Simulation summary

Crystal; Symmetry; Theory; Density of states within about 0.2 eV of the Fermi level [states/eV per atom]; Mean Fermi velocity [10⁵ m/s]; Spin polarisation near the Fermi level [%]; Largest spin moment on one atom [μB]
AgCo; P4/mmm; DFT-PBEsol; 1.224; 2.793; -76.86; 1.749